First-principles data

formula, symmetry, method, result
lithium thallium gallium iodide LiTl2GaI4, P2/m, r2SCAN+rVV10, absolute value of eQV_zz/h at the gallium nucleus 1.86 MHz; position of the highest-frequency peak in the gallium NQR spectrum 1.01 MHz
C16H16BrNO5, P21, r2SCAN+rVV10, absolute value of eQV_zz/h at the bromine nucleus 537 MHz; position of the highest-frequency peak in the bromine NQR spectrum 269 MHz
Na2Sb(SO4)F3, Cmce, DFT (r2SCAN), absolute value of eQV_zz/h at the sulfur nucleus 1.82 MHz; position of the highest-frequency peak in the sulfur NQR spectrum 1.01 MHz
BaCu(CO3)F2, Pbcm, DFT (r2SCAN), absolute value of eQV_zz/h at the copper nucleus 81.6 MHz; position of the highest-frequency peak in the copper NQR spectrum 40.9 MHz; principal component of the electric field gradient at the carbon site 3.01 ×10²¹ V/m²; C quadrupolar asymmetry parameter η_Q 0.23; principal component of the electric field gradient at the fluorine site 7.86 ×10²¹ V/m²; F quadrupolar asymmetry parameter η_Q 0.24
scandium aluminum selenide ScAlSe3, Ama2, r2SCAN+rVV10, absolute value of eQV_zz/h at the aluminum nucleus 3.66 MHz; position of the highest-frequency peak in the aluminum NQR spectrum 1.02 MHz
potassium lanthanum uranium sulfide K2La2US6, C2/m, r2SCAN+rVV10, absolute value of eQV_zz/h at the lanthanum nucleus 40.9 MHz; position of the highest-frequency peak in the lanthanum NQR spectrum 8.77 MHz
CsCrH4, C2/m, DFT (r2SCAN), absolute value of eQV_zz/h at the chromium nucleus 8.68 MHz; position of the highest-frequency peak in the chromium NQR spectrum 4.95 MHz
rubidium magnesium bismuth arsenide Rb2Mg2BiAs, P4mm, r2SCAN+rVV10, absolute value of eQV_zz/h at the bismuth nucleus 163 MHz; position of the highest-frequency peak in the bismuth NQR spectrum 27.1 MHz; principal component of the electric field gradient at the arsenic site -2.04 ×10²¹ V/m²; As quadrupolar asymmetry parameter η_Q 0.00; absolute value of eQV_zz/h at the arsenic nucleus 15.3 MHz; position of the highest-frequency peak in the arsenic NQR spectrum 7.66 MHz
RaLuAgS3, C2/m, DFT (r2SCAN), absolute value of eQV_zz/h at the lutetium nucleus 593 MHz; position of the highest-frequency peak in the lutetium NQR spectrum 121 MHz
C15H10BBrF2N2, P-1, r2SCAN+rVV10, absolute value of eQV_zz/h at the bromine nucleus 545 MHz; position of the highest-frequency peak in the bromine NQR spectrum 273 MHz
Co2Pd6Cu, P-6m2, DFT (r2SCAN), absolute value of eQV_zz/h at the copper nucleus 8.29 MHz; position of the highest-frequency peak in the copper NQR spectrum 4.14 MHz
intermetallic SrCa2Zn3, P4/mmm, DFT (r2SCAN), absolute value of eQV_zz/h at the calcium nucleus 0.587 MHz; position of the highest-frequency peak in the calcium NQR spectrum 0.126 MHz
TiOS, P21/m, r2SCAN+rVV10, absolute value of eQV_zz/h at the oxygen nucleus 0.723 MHz; position of the highest-frequency peak in the oxygen NQR spectrum 0.217 MHz; principal component of the electric field gradient at the sulfur site 2.70 ×10²¹ V/m²; S quadrupolar asymmetry parameter η_Q 0.39; absolute value of eQV_zz/h at the sulfur nucleus 4.53 MHz; position of the highest-frequency peak in the sulfur NQR spectrum 2.32 MHz
calcium platinum indium silicide CaPt2InSi, P4/nmm, DFT (r2SCAN), absolute value of eQV_zz/h at the indium nucleus 100 MHz; position of the highest-frequency peak in the indium NQR spectrum 16.7 MHz; principal component of the electric field gradient at the silicon site -2.28 ×10²¹ V/m²; Si quadrupolar asymmetry parameter η_Q 0.00
Zn2GaSiAs4, I-42m, DFT (r2SCAN), absolute value of eQV_zz/h at the gallium nucleus 1.66 MHz; position of the highest-frequency peak in the gallium NQR spectrum 0.831 MHz; principal component of the electric field gradient at the silicon site -0.18 ×10²¹ V/m²; Si quadrupolar asymmetry parameter η_Q 0.00; principal component of the electric field gradient at the arsenic site 8.89 ×10²¹ V/m²; As quadrupolar asymmetry parameter η_Q 0.02
iridium palladium antimonide IrPd2Sb6, P-31m, DFT (r2SCAN), absolute value of eQV_zz/h at the antimony nucleus 198 MHz; position of the highest-frequency peak in the antimony NQR spectrum 56.9 MHz